Simulation summary

| crystal | symmetry | case | method | αL(300 K) from MD with a DFT-corrected MLIP [10⁻⁶/K] |
|---|---|---|---|---|
| Ca2HgAsP | Cmc21 | temperature: 800 | PET-MAD corrected by r²SCAN+rVV10, by classical dynamics at 300 K | 18.5 |
| ordered Na0.25Li2.75P | Pm-3m | temperature: 1000 | PET-MAD corrected by r²SCAN+rVV10, by classical dynamics at 300 K | 41.4 |